| compound | system | functional | remark | number of unhealed bond breaks in the slab |
|---|---|---|---|---|
| clean W(100) | one impact of a neutral 15 eV He atom, incident along the normal, on a line that passes 1.87 Å from W at the top and 0.60 Å from W 1.5 Å below the top, slab at 0 K | r²SCAN molecular dynamics | not checked against measurements; one trajectory, not a mean | 0.00 |